According to PET-OMat-S (machine-learned potential), Cd$_{4}$BeSe$_{3}$Te$_{2}$ (space group Imm2, orthorhombic) (pressure: 2 GPa) (remark: without LO-TO splitting) has an ω$_{max}$(Γ) of 442 cm-1. According to GGA-PBEsol, Zn$_{2}$SnCdTe$_{4}$ (space group I$\bar{4}$, tetragonal) (remark: without LO-TO splitting) has an ω$_{max}$(Γ) of 178 cm-1. At the PET-OMat-S (machine-learned potential) level, Pd$_{2}$Si$_{3}$ (space group P6$_{3}$/mmc, hexagonal) (remark: without LO-TO splitting) shows an ω$_{max}$(Γ) of 323 cm-1. At the r²SCAN level, Ba3Sc4O9 (space group R-3) (+4.5% biaxial strain in the (11-20) plane) (remark: without LO-TO splitting) shows an ω$_{max}$(Γ) of 665 cm-1. At the HSE12 level, LiRh$_{2}$Zr (space group P4/mmm, tetragonal) (shear strain of +2.4% between the [110] and [001] directions) (remark: without LO-TO splitting) shows an ω$_{max}$(Γ) of 454 cm-1. According to GGA-PBEsol, ScLaSbTe (space group R3m, rhombohedral) (remark: without LO-TO splitting) has an ω$_{max}$(Γ) of 201 cm-1. At the PBEsol+D3 level, COSe (space group R3m, rhombohedral) (remark: doubtful: it relaxed to a cell whose proportions differ from the given one's by over 8%; without LO-TO splitting) shows an ω$_{max}$(Γ) of 1959 cm-1. At the GFN1-xTB (tight binding) level, GeSi4 (space group I-4m2) (at 1 GPa) (remark: without LO-TO splitting) shows an ω$_{max}$(Γ) of 449 cm-1. At the PET-MAD-S 1.6 (machine-learned potential) level, CaLiAs (space group P4/nmm, tetragonal) (remark: without LO-TO splitting) shows an ω$_{max}$(Γ) of 375 cm-1. According to GGA-PBEsol, TaHfAlO$_{6}$ (space group P4$_{2}$nm, tetragonal) (keeping the ScHfTaO$_{6}$ lattice) (remark: without LO-TO splitting) has an ω$_{max}$(Γ) of 750 cm-1. According to MACE-MPA-0 (machine-learned potential), Ba2CaTaS6 (space group C2/m) (remark: without LO-TO splitting) has an ω$_{max}$(Γ) of 385 cm-1. At the PET-OMat-S (machine-learned potential) level, NiK$_{2}$Sr$_{2}$O$_{2}$Se$_{2}$ (space group I4/mmm, tetragonal) (remark: without LO-TO splitting) shows an ω$_{max}$(Γ) of 369 cm-1. According to GFN1-xTB (tight binding), Ti$_{6}$O (space group P$\bar{3}$1m, trigonal) (ε$_{biax}$ = -2% in the (11$\bar{2}$0) plane) (remark: without LO-TO splitting) has an ω$_{max}$(Γ) of 326 cm-1. At the GGA-PBEsol level, TcBa$_{2}$H$_{7}$ (space group Cm, monoclinic) (shear strain of +2.25% between the [001] and [010] directions) (remark: without LO-TO splitting) shows an ω$_{max}$(Γ) of 1939 cm-1. At the GGA-PBEsol level, EuLaPo$_{2}$ (space group P4/mmm, tetragonal) (remark: without LO-TO splitting) shows an ω$_{max}$(Γ) of 132 cm-1. According to SevenNet-l3i5+D3(BJ) (machine-learned potential), RbK2I3 (space group P-3m1) (remark: without LO-TO splitting) has an ω$_{max}$(Γ) of 126 cm-1.